Computed values

At the r2SCAN+rVV10 level, the reaction La-O + CH3OH → La-OCH3 + H-O of one molecule with one La-O bond in amorphous-phase La2O3 (at one 2.37 Å bond picked for a low transition state, with the attacked La bonded to 5 O, and the leaving O to 4 La at angles of 103°, 112° and 139° to the bond, before the molecule comes) (remark: a learned potential made the glass) shows a Bader charge of the attacked La of 2.06 e and a Bader charge of the leaving O of -1.40 e.